Relaxed structures from a DFT study of V on Si's site at the Si core of the Frank partial of vacancy type in SiC (P63mc)

They can include metastable forms and reference structures, such as a clean host or a free molecule. Learned potentials proposed many of the starting structures, and made any amorphous part.

The defect in the dipole's cell (C360Si359V, charge -1, net moment 2 μB), relaxed in r2SCAN:
720
Lattice="15.9459 -19.0004 0.0069 16.0182 19.0004 0.1043 0 0 12.3107" pbc="T T T"
C 15.936 -9.071 0.032
Si 19.473 -8.436 0.048
C 21.252 -8.998 0.051
C 14.197 -6.485 0.051
C 19.481 -6.548 0.071
Si 15.983 -5.929 0.069
Si 21.237 -5.867 0.074
C 16.032 -4.058 0.105
C 21.251 -4.003 0.093
C 10.711 -3.705 0.068
Si 17.796 -3.438 0.11
Si 12.551 -3.335 0.104
C 17.872 -1.564 0.15
C 8.988 2.863 0.12
Si 21.248 3.993 0.147
C 10.688 5.602 0.117
Si 7.115 5.744 0.067
C 16.01 5.929 0.123
C 21.274 5.856 0.106
Si 12.457 6.373 0.119
Si 17.771 6.571 0.115
C 7.126 7.652 0.065
C 12.468 8.25 0.097
C 17.768 8.463 0.091
Si 10.66 8.68 0.087
Si 15.992 9.077 0.091
C 10.664 10.56 0.065
C 12.693 -1.51 0.187
Si 10.982 -0.87 0.236
Si 16.134 -0.935 0.161
Si 21.347 -0.916 0.151
C 16.125 0.93 0.193
Si 14.39 1.55 0.208
Si 19.523 1.55 0.225
C 14.293 3.409 0.163
C 19.489 3.422 0.156
Si 10.733 3.744 0.155
Si 16.032 4.056 0.153
C 11.043 0.918 0.295
C 21.242 0.91 0.312
Si 9.223 1.023 0.399
Si 6.353 0.231 1.224
C 4.494 -0.357 1.345
C 25.271 0.457 1.333
C 8 -3.314 1.406
C 2.631 -2.903 1.445
Si 4.457 -2.305 1.418
Si 0.791 0.319 1.43
C 16.781 -16.755 1.469
C 18.616 -14.201 1.52
C 13.231 -14.034 1.5
Si 15.028 -13.489 1.512
Si 20.403 -13.52 1.548
C 15.041 -11.568 1.543
C 9.727 -11.084 1.522
Si 13.285 -10.819 1.537
C 7.945 -8.38 1.501
Si 11.515 -8.143 1.539
C 6.167 -5.671 1.476
Si 7.971 -5.22 1.462
Si 24.227 -1.099 1.526
C 30.915 -0.312 1.548
Si 27.213 0.511 1.464
C 6.348 2.285 1.48
Si 2.659 2.875 1.469
C 20.4 -11.59 1.574
Si 18.606 -10.998 1.562
C 18.598 -9.097 1.581
C 13.267 -8.925 1.556
C 23.925 -8.75 1.6
Si 16.83 -8.456 1.578
Si 22.119 -8.307 1.595
C 16.845 -6.567 1.604
C 22.119 -6.439 1.609
C 11.521 -6.26 1.557
Si 18.611 -5.938 1.614
Si 13.341 -5.83 1.592
Si 23.868 -5.711 1.599
C 18.646 -4.065 1.642
C 13.399 -3.981 1.639
C 23.845 -3.892 1.595
Si 15.184 -3.417 1.65
Si 20.397 -3.406 1.642
Si 9.818 -3.009 1.61
Si 25.501 -2.973 1.587
C 29.126 -2.962 1.58
C 27.365 2.523 1.558
Si 29.182 3.021 1.571
Si 8.036 3.306 1.633
Si 23.88 3.808 1.571
C 8.028 5.216 1.619
C 23.93 5.657 1.59
Si 25.753 6.018 1.604
Si 9.776 6.095 1.647
Si 20.415 6.51 1.643
C 9.797 7.978 1.629
Si 7.981 8.372 1.605
C 15.123 8.42 1.634
C 20.417 8.393 1.621
Si 23.993 8.73 1.609
Si 13.329 8.939 1.631
Si 18.655 9.077 1.625
C 13.32 10.837 1.608
C 18.643 10.975 1.606
Si 11.512 11.298 1.602
Si 22.203 11.419 1.602
Si 16.859 11.631 1.604
C 11.499 13.211 1.589
C 16.845 13.552 1.584
Si 13.226 14.082 1.586
Si 18.64 14.173 1.576
Si 14.978 16.749 1.56
C 15.278 -1.553 1.698
C 20.484 -1.547 1.686
Si 13.551 -0.915 1.724
Si 18.729 -0.937 1.695
Si 16.954 1.562 1.734
C 11.679 3.32 1.706
C 16.894 3.439 1.696
C 22.094 3.36 1.686
Si 13.41 3.988 1.697
Si 18.641 4.056 1.69
C 13.371 5.839 1.663
C 18.64 5.932 1.658
Si 15.125 6.535 1.658
C 9.951 -1.179 1.804
C 13.568 0.927 1.757
C 18.685 0.927 1.755
Si 11.829 1.506 1.808
Si 22.173 1.511 1.867
C 8.766 -0.068 2.046
C 7.283 -0.557 2.611
Si 24.492 1.272 2.822
Si 7.181 -2.508 2.9
Si 3.566 0.304 2.919
C 14.04 -16.693 3.006
Si 15.869 -16.101 3.014
C 15.911 -14.173 3.048
Si 12.379 -13.298 3.044
Si 8.848 -7.844 3.04
C 8.834 -5.945 3.018
Si 5.314 -4.946 3.007
C 5.348 -3.002 2.967
C 1.726 -0.327 2.958
C 3.585 2.236 3
Si 5.401 2.907 3.027
Si 17.709 -13.558 3.062
C 17.716 -11.637 3.094
C 12.382 -11.38 3.07
Si 15.941 -10.97 3.087
Si 21.263 -10.887 3.121
Si 10.636 -10.563 3.062
C 15.936 -9.073 3.109
C 21.252 -8.999 3.129
C 10.602 -8.67 3.072
Si 14.179 -8.364 3.102
Si 19.474 -8.436 3.126
Si 24.799 -8.042 3.14
C 14.197 -6.485 3.128
C 19.482 -6.548 3.149
C 24.802 -6.173 3.137
Si 15.983 -5.929 3.146
Si 10.663 -5.568 3.095
Si 26.524 -5.267 3.133
C 10.711 -3.705 3.145
Si 22.994 -3.317 3.133
C 26.495 -3.339 3.126
Si 28.167 -2.337 3.102
C 23.156 -1.423 3.105
C 28.066 -0.273 3.057
Si 29.964 0.349 3.075
C 24.697 3.094 3.089
Si 26.546 3.321 3.106
C 5.381 4.87 3.08
C 26.598 5.251 3.137
Si 7.115 5.744 3.144
Si 23.074 6.333 3.138
C 7.126 7.651 3.142
C 23.075 8.21 3.146
C 10.664 10.559 3.143
C 21.305 10.85 3.143
C 15.976 10.977 3.147
Si 14.177 11.548 3.144
Si 19.539 11.587 3.141
C 14.154 13.482 3.127
C 19.531 13.506 3.119
Si 15.932 14.184 3.12
C 15.912 16.11 3.101
Si 17.731 16.749 3.087
Si 21.238 -5.866 3.151
C 16.031 -4.059 3.183
C 21.254 -4.001 3.171
Si 17.796 -3.438 3.188
Si 12.55 -3.334 3.182
C 17.871 -1.565 3.229
Si 16.133 -0.935 3.24
Si 21.361 -0.913 3.225
C 8.988 2.863 3.198
C 14.293 3.409 3.241
C 19.492 3.422 3.232
Si 10.733 3.744 3.232
Si 21.25 3.989 3.22
Si 16.031 4.056 3.231
C 10.688 5.602 3.194
C 16.009 5.929 3.201
C 21.274 5.853 3.182
Si 12.457 6.373 3.197
Si 17.77 6.571 3.193
C 12.468 8.25 3.175
C 17.768 8.462 3.168
Si 10.66 8.679 3.165
Si 21.321 8.959 3.155
Si 15.992 9.076 3.169
C 12.693 -1.509 3.265
Si 10.982 -0.87 3.314
C 16.122 0.93 3.273
Si 14.388 1.55 3.287
Si 19.542 1.551 3.297
C 11.044 0.918 3.373
C 21.279 0.918 3.374
Si 9.223 1.023 3.477
Si 6.354 0.231 4.302
C 4.496 -0.357 4.423
C 25.26 0.461 4.42
C 16.781 -16.755 4.548
Si 7.971 -5.221 4.539
C 8 -3.314 4.484
C 2.633 -2.904 4.522
Si 4.459 -2.305 4.496
Si 0.79 0.32 4.504
Si 2.66 2.875 4.547
C 18.616 -14.201 4.598
C 13.23 -14.037 4.579
Si 15.028 -13.49 4.591
Si 20.403 -13.52 4.626
C 15.04 -11.569 4.62
C 9.729 -11.093 4.596
Si 18.606 -10.998 4.639
Si 13.284 -10.822 4.614
C 13.266 -8.927 4.633
C 7.946 -8.381 4.578
Si 11.515 -8.142 4.616
C 11.522 -6.26 4.634
C 6.167 -5.671 4.554
C 29.116 -2.942 4.646
Si 24.229 -1.102 4.612
C 30.898 -0.311 4.619
Si 27.191 0.527 4.56
C 6.348 2.285 4.557
C 27.363 2.521 4.642
Si 23.878 3.8 4.65
Si 14.976 16.751 4.634
C 20.4 -11.59 4.652
C 18.598 -9.097 4.659
C 23.925 -8.751 4.677
Si 16.83 -8.457 4.655
Si 22.119 -8.307 4.673
C 16.845 -6.567 4.682
C 22.119 -6.44 4.687
Si 18.612 -5.937 4.691
Si 13.341 -5.829 4.669
Si 23.868 -5.712 4.677
C 18.647 -4.064 4.72
C 13.399 -3.98 4.716
C 23.846 -3.893 4.673
Si 15.184 -3.417 4.728
Si 20.399 -3.404 4.718
Si 9.818 -3.009 4.688
Si 25.5 -2.976 4.669
Si 29.185 3.022 4.654
Si 8.036 3.306 4.71
C 8.028 5.216 4.696
C 23.931 5.65 4.664
C 13.371 5.839 4.741
C 18.639 5.932 4.734
Si 25.754 6.004 4.679
Si 9.776 6.095 4.725
Si 15.125 6.535 4.736
Si 20.414 6.51 4.718
C 9.797 7.978 4.706
Si 7.981 8.372 4.683
C 15.123 8.42 4.712
C 20.416 8.393 4.698
Si 23.994 8.728 4.685
Si 13.329 8.938 4.709
Si 18.655 9.077 4.702
C 13.32 10.835 4.686
C 18.643 10.975 4.684
Si 11.512 11.297 4.679
Si 22.203 11.418 4.679
Si 16.86 11.63 4.682
C 11.498 13.211 4.666
C 16.846 13.551 4.661
Si 13.222 14.083 4.659
Si 18.641 14.173 4.654
C 15.277 -1.553 4.776
C 20.491 -1.544 4.759
Si 13.551 -0.915 4.803
Si 18.733 -0.937 4.77
C 13.568 0.927 4.836
C 18.695 0.928 4.827
Si 16.96 1.562 4.808
C 11.679 3.32 4.784
C 16.895 3.438 4.772
C 22.091 3.362 4.764
Si 13.41 3.988 4.775
Si 18.641 4.055 4.766
C 9.951 -1.179 4.882
Si 11.828 1.506 4.887
Si 22.169 1.515 4.953
C 8.766 -0.068 5.124
C 7.284 -0.558 5.688
Si 24.479 1.275 5.909
C 5.348 -3.002 6.045
Si 7.181 -2.508 5.978
C 1.724 -0.327 6.032
Si 3.566 0.304 5.995
C 14.038 -16.694 6.086
Si 15.868 -16.102 6.094
C 15.911 -14.173 6.126
Si 17.709 -13.558 6.141
Si 12.378 -13.298 6.124
C 12.382 -11.38 6.149
Si 10.636 -10.563 6.137
C 10.601 -8.67 6.147
Si 8.848 -7.845 6.117
C 8.834 -5.945 6.096
Si 5.314 -4.946 6.085
C 28.062 -0.274 6.116
C 3.585 2.236 6.078
Si 5.401 2.907 6.105
C 17.716 -11.638 6.171
Si 15.94 -10.97 6.165
Si 21.263 -10.887 6.199
C 15.936 -9.073 6.186
C 21.252 -8.999 6.207
Si 14.179 -8.364 6.178
Si 19.473 -8.436 6.204
Si 24.8 -8.044 6.217
C 14.197 -6.486 6.205
C 19.482 -6.548 6.227
C 24.802 -6.175 6.213
Si 15.983 -5.929 6.223
Si 21.238 -5.867 6.229
Si 10.663 -5.568 6.173
Si 26.524 -5.268 6.212
C 21.254 -4.001 6.248
C 10.711 -3.705 6.223
Si 22.994 -3.318 6.211
C 26.494 -3.341 6.205
Si 28.166 -2.34 6.181
C 23.154 -1.424 6.183
Si 29.962 0.35 6.156
C 24.695 3.096 6.168
Si 26.542 3.321 6.195
C 5.381 4.87 6.158
C 26.598 5.251 6.215
Si 7.115 5.744 6.222
Si 23.072 6.336 6.213
C 7.126 7.651 6.22
C 23.075 8.211 6.221
C 17.769 8.462 6.246
Si 10.66 8.679 6.242
Si 21.321 8.959 6.232
Si 15.992 9.076 6.246
C 10.664 10.559 6.22
C 21.305 10.85 6.221
C 15.977 10.976 6.225
Si 14.177 11.547 6.219
Si 19.539 11.587 6.219
C 14.153 13.482 6.198
C 19.531 13.506 6.197
Si 15.932 14.183 6.195
C 15.91 16.11 6.173
Si 17.73 16.749 6.162
C 16.032 -4.058 6.26
Si 17.796 -3.437 6.265
Si 12.55 -3.335 6.259
C 17.873 -1.564 6.304
C 12.692 -1.51 6.343
Si 16.134 -0.935 6.316
Si 21.36 -0.912 6.304
C 16.128 0.93 6.35
C 8.988 2.863 6.276
C 14.294 3.409 6.319
C 19.49 3.423 6.308
Si 10.733 3.744 6.31
Si 21.246 3.995 6.297
Si 16.033 4.055 6.309
C 10.688 5.602 6.272
C 16.01 5.928 6.279
C 21.273 5.857 6.258
Si 12.457 6.372 6.275
Si 17.771 6.57 6.27
C 12.468 8.249 6.253
Si 10.981 -0.87 6.392
Si 14.392 1.55 6.364
Si 19.54 1.551 6.374
C 11.043 0.918 6.451
C 21.272 0.918 6.452
Si 9.223 1.023 6.555
Si 6.353 0.231 7.379
C 4.494 -0.357 7.501
C 25.256 0.456 7.495
C 16.78 -16.755 7.626
C 6.167 -5.671 7.631
Si 7.971 -5.221 7.617
C 8 -3.314 7.562
C 2.631 -2.903 7.599
Si 4.457 -2.306 7.573
Si 0.788 0.319 7.58
Si 27.191 0.513 7.65
C 6.348 2.285 7.635
Si 2.658 2.875 7.626
C 18.616 -14.202 7.675
C 13.229 -14.037 7.658
Si 15.026 -13.491 7.671
Si 20.403 -13.52 7.703
C 15.041 -11.569 7.699
C 20.4 -11.59 7.729
C 9.727 -11.084 7.67
Si 18.606 -10.998 7.717
Si 13.284 -10.82 7.692
C 18.598 -9.098 7.736
C 13.266 -8.926 7.709
Si 16.83 -8.456 7.732
C 7.945 -8.38 7.656
Si 11.515 -8.143 7.693
C 11.521 -6.26 7.712
Si 13.341 -5.83 7.747
C 23.847 -3.9 7.748
Si 25.499 -2.977 7.749
C 29.123 -2.963 7.713
Si 24.224 -1.105 7.694
C 30.907 -0.312 7.691
C 27.359 2.52 7.726
Si 29.179 3.019 7.739
Si 23.872 3.813 7.725
C 23.928 5.661 7.738
C 11.499 13.21 7.744
C 16.845 13.551 7.738
Si 13.225 14.08 7.732
Si 18.64 14.173 7.731
Si 14.976 16.748 7.708
C 23.925 -8.751 7.756
Si 22.119 -8.308 7.751
C 16.845 -6.567 7.759
C 22.119 -6.441 7.764
Si 18.611 -5.937 7.769
Si 23.869 -5.716 7.753
C 18.647 -4.064 7.797
C 13.399 -3.981 7.794
Si 15.184 -3.417 7.805
Si 20.398 -3.404 7.796
Si 9.818 -3.009 7.765
C 20.487 -1.543 7.835
Si 18.732 -0.936 7.847
Si 8.036 3.306 7.788
C 22.084 3.373 7.837
Si 18.643 4.055 7.845
C 8.028 5.216 7.774
C 13.371 5.839 7.819
C 18.641 5.931 7.813
Si 25.751 6.017 7.754
Si 9.776 6.095 7.802
Si 15.126 6.535 7.814
Si 20.415 6.511 7.797
C 9.797 7.978 7.784
Si 7.982 8.372 7.761
C 15.123 8.42 7.79
C 20.417 8.394 7.776
Si 23.993 8.73 7.762
Si 13.329 8.939 7.787
Si 18.656 9.077 7.78
C 13.32 10.836 7.763
C 18.643 10.975 7.761
Si 11.511 11.297 7.757
Si 22.203 11.419 7.757
Si 16.859 11.631 7.759
C 15.278 -1.553 7.853
Si 13.551 -0.915 7.879
C 13.568 0.926 7.912
C 18.702 0.929 7.908
Si 16.964 1.562 7.888
C 11.679 3.32 7.861
C 16.896 3.438 7.851
Si 13.41 3.988 7.852
C 9.951 -1.179 7.96
Si 11.829 1.506 7.964
Si 22.171 1.524 8.02
C 8.765 -0.068 8.202
C 7.283 -0.558 8.766
Si 24.448 1.301 8.948
C 5.347 -3.002 9.123
Si 7.181 -2.508 9.055
C 28.115 -0.358 9.142
C 1.721 -0.327 9.11
Si 3.563 0.304 9.073
C 14.03 -16.699 9.166
Si 15.86 -16.105 9.172
C 15.911 -14.174 9.203
Si 17.708 -13.559 9.218
Si 12.378 -13.291 9.203
C 17.716 -11.638 9.248
C 12.384 -11.373 9.226
Si 15.942 -10.968 9.242
Si 10.636 -10.563 9.215
C 10.601 -8.67 9.226
Si 8.848 -7.844 9.195
C 8.834 -5.945 9.174
Si 5.313 -4.946 9.163
Si 28.178 -2.339 9.244
C 23.135 -1.452 9.247
Si 29.948 0.332 9.231
C 3.584 2.236 9.155
Si 5.4 2.907 9.183
C 24.689 3.116 9.233
C 5.381 4.87 9.235
Si 17.728 16.749 9.24
Si 21.263 -10.887 9.277
C 15.936 -9.071 9.263
C 21.252 -8.999 9.285
Si 14.179 -8.363 9.256
Si 19.473 -8.437 9.282
Si 24.799 -8.042 9.296
C 14.197 -6.485 9.283
C 19.48 -6.55 9.304
C 24.802 -6.173 9.293
Si 15.983 -5.929 9.301
Si 21.236 -5.87 9.307
Si 10.663 -5.569 9.25
Si 26.524 -5.264 9.291
C 16.031 -4.058 9.338
C 21.25 -4.007 9.325
C 10.711 -3.705 9.301
Si 17.796 -3.437 9.342
Si 12.55 -3.335 9.337
Si 22.99 -3.328 9.284
C 26.497 -3.341 9.283
Si 26.538 3.352 9.278
C 26.592 5.279 9.282
C 10.688 5.602 9.35
Si 7.115 5.744 9.3
C 21.275 5.857 9.338
Si 23.074 6.336 9.292
Si 17.771 6.571 9.348
C 7.126 7.651 9.298
C 23.076 8.212 9.3
C 12.468 8.25 9.33
C 17.769 8.463 9.324
Si 10.66 8.68 9.32
Si 21.321 8.959 9.311
Si 15.992 9.077 9.324
C 10.664 10.559 9.299
C 21.304 10.85 9.298
C 15.976 10.978 9.302
Si 14.176 11.55 9.298
Si 19.539 11.587 9.297
C 14.152 13.485 9.278
C 19.53 13.507 9.275
Si 15.93 14.185 9.273
C 15.909 16.111 9.251
C 17.872 -1.565 9.381
C 12.693 -1.51 9.42
Si 16.134 -0.935 9.393
Si 21.359 -0.915 9.38
C 16.125 0.93 9.425
Si 14.39 1.55 9.44
C 8.988 2.863 9.353
C 14.294 3.409 9.396
C 19.493 3.422 9.389
Si 10.733 3.744 9.388
Si 21.249 3.994 9.377
Si 16.033 4.056 9.386
C 16.01 5.929 9.356
Si 12.457 6.373 9.353
Si 10.981 -0.87 9.469
C 11.043 0.918 9.528
C 21.299 0.919 9.544
Si 19.553 1.551 9.458
Si 9.223 1.023 9.632
Si 6.353 0.231 10.457
C 25.05 0.497 10.527
C 8 -3.314 10.639
C 4.493 -0.357 10.578
C 16.778 -16.757 10.703
C 13.241 -14.017 10.735
Si 15.03 -13.482 10.747
C 7.945 -8.38 10.734
C 6.166 -5.671 10.709
Si 7.971 -5.221 10.695
C 2.63 -2.903 10.677
Si 4.456 -2.305 10.651
Si 0.783 0.317 10.659
V 27.123 0.511 10.71
C 6.347 2.285 10.713
Si 2.657 2.874 10.703
C 18.615 -14.202 10.753
Si 20.402 -13.521 10.781
C 15.046 -11.562 10.776
C 20.4 -11.59 10.807
C 9.728 -11.084 10.751
Si 18.606 -10.998 10.795
Si 13.287 -10.817 10.769
C 18.598 -9.098 10.814
C 13.267 -8.923 10.788
C 23.925 -8.751 10.834
Si 16.83 -8.457 10.81
Si 22.119 -8.307 10.829
Si 11.515 -8.142 10.771
C 16.844 -6.567 10.837
C 22.12 -6.439 10.843
C 11.521 -6.26 10.789
Si 18.611 -5.938 10.846
Si 13.341 -5.83 10.825
Si 23.87 -5.708 10.833
C 23.848 -3.887 10.829
Si 9.818 -3.009 10.843
Si 25.506 -2.958 10.826
C 29.12 -2.949 10.801
Si 24.183 -1.101 10.756
C 30.901 -0.317 10.774
C 27.344 2.651 10.804
Si 29.16 3.032 10.813
Si 23.881 3.807 10.806
C 23.93 5.657 10.82
Si 25.753 6.017 10.836
Si 7.981 8.372 10.839
Si 23.994 8.73 10.841
C 13.32 10.837 10.841
C 18.643 10.976 10.839
Si 11.512 11.299 10.835
Si 22.203 11.419 10.835
Si 16.859 11.632 10.837
C 11.499 13.211 10.822
C 16.844 13.552 10.816
Si 13.223 14.088 10.815
Si 18.639 14.173 10.809
Si 14.974 16.749 10.789
C 18.646 -4.065 10.875
C 13.399 -3.981 10.871
Si 15.184 -3.417 10.883
Si 20.397 -3.406 10.873
C 15.278 -1.553 10.931
C 20.485 -1.546 10.912
Si 18.731 -0.937 10.925
Si 8.036 3.306 10.866
C 11.679 3.32 10.939
C 16.895 3.438 10.928
C 22.09 3.367 10.923
Si 13.41 3.989 10.93
Si 18.642 4.055 10.923
C 8.028 5.216 10.852
C 13.371 5.839 10.896
C 18.64 5.932 10.89
Si 9.776 6.095 10.88
Si 15.125 6.535 10.891
Si 20.415 6.511 10.875
C 9.797 7.978 10.862
C 15.123 8.42 10.867
C 20.417 8.394 10.854
Si 13.329 8.94 10.864
Si 18.656 9.078 10.858
C 9.951 -1.179 11.038
Si 13.551 -0.915 10.957
C 13.568 0.927 10.99
C 18.693 0.928 10.98
Si 11.829 1.506 11.041
Si 16.959 1.562 10.962
Si 22.153 1.527 11.153
C 8.765 -0.068 11.279
C 7.283 -0.558 11.843
Si 7.181 -2.508 12.133
Si 24.442 1.3 12.088
C 14.033 -16.699 12.238
Si 15.86 -16.105 12.246
Si 5.313 -4.945 12.24
C 5.347 -3.002 12.2
C 1.722 -0.327 12.189
Si 3.563 0.304 12.151
C 3.584 2.236 12.233
C 15.911 -14.173 12.28
Si 17.708 -13.559 12.296
Si 12.38 -13.288 12.277
C 17.717 -11.638 12.327
C 12.385 -11.371 12.304
Si 15.942 -10.968 12.32
Si 10.636 -10.562 12.294
C 10.601 -8.669 12.304
Si 14.179 -8.363 12.334
Si 8.848 -7.844 12.273
C 8.834 -5.945 12.252
Si 10.663 -5.568 12.328
C 23.136 -1.426 12.341
Si 29.952 0.329 12.317
Si 5.4 2.907 12.26
C 24.702 3.117 12.326
Si 26.546 3.358 12.337
C 5.381 4.87 12.313
C 15.909 16.111 12.332
Si 17.728 16.749 12.319
Si 21.263 -10.887 12.354
Si 24.8 -8.041 12.373
C 24.803 -6.172 12.371
Si 26.526 -5.262 12.366
Si 22.989 -3.317 12.367
C 26.501 -3.337 12.361
Si 28.186 -2.329 12.352
C 28.135 -0.354 12.354
C 26.596 5.283 12.382
Si 23.074 6.334 12.372
C 23.076 8.211 12.379
Si 21.321 8.959 12.389
C 21.305 10.85 12.376
C 15.976 10.978 12.38
Si 14.176 11.55 12.376
Si 19.539 11.587 12.374
C 14.152 13.486 12.357
C 19.53 13.507 12.353
Si 15.93 14.185 12.352
